First-principles data

compound; case; method; remark; result
clean TiN(100); "reaction Mo(NMe2)4 → C8H23MoN4* + H* (by C-H scission, on the surface's metal atoms; Mo(NMe2)4 = tetrakis(dimethylamido)molybdenum) at a full inhibitor layer of butanethiol (bound by BuSH → C4H9S* + ½ H2; 5.6 per nm²), less one molecule per cell,, surface cell area 1.78 nm²"; r2SCAN+rVV10; "not checked against measurements; from a constrained structure, not a true saddle; its electronic state is in doubt; the inhibitors move aside, over an unknown barrier; the reference layer relaxed to a lower form"; activation barrier (from the adsorbed state) 3.84 eV
amorphous indium-gallium-zinc oxide with a cation ratio of In:Ga:Zn = 3:1:1; -; DD-RSH-CAM (Thomas-Fermi range); "a learned potential made the glass; this method's gaps are too wide, to judge by measurements; larger cells give narrower gaps"; calculated gap with tail states 3.78 eV
gaseous C7H5F2 (SMILES F[C](F)c1ccccc1); -; ωB97M-V//ωB97X-D3(BJ); not checked against measurements; adiabatic electron affinity 1.02 eV
clean Si(100)-p(2×2) surface with asymmetric dimers; "surface Si atom (bonded to 3 Si, and to N of the adsorbate; 0.4 Å below the adsorbate-free surface's top heavy atom; one of 2 alike) beside intact adsorbed SiH2(NMe2)2, coverage 0.85 × 10¹⁴ cm⁻²"; r2SCAN ΔSCF on r2SCAN+rVV10 geometries; "its lab check passed, but had no case like this; partly dissociated, with a bond stretched by over 18%"; "core-level Si 2p3/2 binding energy (from the vacuum level of the adsorbate-free surface, calibrated to one measured line) 104.91 eV; core-level Si 2p3/2 binding-energy shift (relative to the substrate's own line) 0.67 eV; initial-state part of the Si 2p3/2 shift (relative to the substrate's own line) 0.53 eV; final-state (screening) part of the Si 2p3/2 shift (relative to the substrate's own line) 0.14 eV"
ZrO2:Ti (Pca2₁, Ti on 6.25% of cation sites); single-domain (001) epitaxial film at +2% in-plane biaxial strain, single Zr30Ti2O64 SQS, 1 ∥ long axis, 3 ∥ polarization defined relative to the fluorite phase; r2SCAN+rVV10; not checked against measurements; "piezoelectric constant e33 -2.28 C/m²; piezoelectric constant e31 -3.47 C/m²; piezoelectric constant e32 -2.37 C/m²; piezoelectric constant e15 -0.64 C/m²; piezoelectric constant e24 0.64 C/m²"
gaseous aluminium monochloride (AlCl); Al atom (bonded to Cl), isolated molecule; r2SCAN ΔSCF on r2SCAN+rVV10 geometries; "its lab check passed, but lacked some of these elements; its calibration, in a metal, may not carry over"; core-level Al 2p3/2 binding energy (from the vacuum level, calibrated to one measured line) 81.91 eV
the gas-phase dissociation SiOF⁺ → SiF⁺ + O; -; ωB97M-V//ωB97X-D3(BJ); not checked against measurements; dissociation energy at 0 K 2.69 eV
the reaction CH3NC(CH3)NCHO* + O* → CH3NC(CH3)NCO* + OH* on Cu(111); -; harmonic transition-state theory on RPBE//rev-vdW-DF2; -; "log10 of the forward rate constant in s⁻¹ (200 °C, per site at unit coverages) -1.5; log10 of the forward rate constant in s⁻¹ (300 °C, per site at unit coverages) 1.1; log10 of the forward rate constant in s⁻¹ (400 °C, per site at unit coverages) 2.9; log10 of the backward rate constant in s⁻¹ (300 °C, per site at unit coverages) 1.6"
freestanding anatase (I41/amd) TiO2 (101) slab with 4 cation layers; (2×1) cell, 1 NH3(ads)/39 Å² on each side; r2SCAN+rVV10; "not checked against measurements; sensitive to the arrangement of H"; "change from the bulk in the spacing between cation layers 1 and 2 (counted from the face with the higher vacuum level) 0.2 %; change from the bulk in the spacing between cation layers 2 and 3 (counted from the face with the higher vacuum level) -0.5 %; change from the bulk in the spacing between cation layers 3 and 4 (counted from the face with the higher vacuum level) 0.2 %"
amorphous SiO2 with a surface OH concentration of 4.1 per nm²; "reaction O-SiH(NMe2)2* → O-SiH(NMeCH2)* + HNMe2 (hydrogen transfer between ligands; following O-H* + SiH(NMe2)3 → O-SiH(NMe2)2* + HNMe2; the grafted Si is bonded to one O of the surface), 1.45 nm² supercell"; transition-state theory on RPBE//r2SCAN+rVV10; "not checked against measurements; one patch of a glass that a learned potential made; the products lie above the transition state"; "log10 of the rate constant of crossing the barrier in s⁻¹ (100 °C) -17.0; log10 of the rate constant of crossing the barrier in s⁻¹ (200 °C) -10.6; log10 of the rate constant of crossing the barrier in s⁻¹ (300 °C) -6.4; log10 of the rate constant of crossing the barrier in s⁻¹ (400 °C) -3.4"
180° domain wall on the (110) plane in tetragonal PbTiO3; -; HSE06 on r2SCAN+rVV10 geometries; not checked against measurements; "calculated band gap (of a single domain, on the supercell's k-mesh) 2.92 eV; calculated band gap (with the walls, on the supercell's k-mesh) 2.92 eV; valence band edge relative to a single domain's -0.04 eV; conduction band edge relative to a single domain's -0.04 eV"
antipolar Pbca phase of ZrO2 with Al substituted on 6.25% of the cation sites and 1.56% of the O sites vacant for charge compensation; lattice-matched to the polar phase's (001) plane under 0% biaxial strain, own minimum-energy orientation, cation disorder from a single Zr30Al2O63 SQS; PBEsol; not checked against measurements; energy relative to the polar Pca21 film 8.4 meV per formula unit